Calculated properties

* AlNbZrC in P63mc: HSE06 cell volume per atom 15.6 Å³ per atom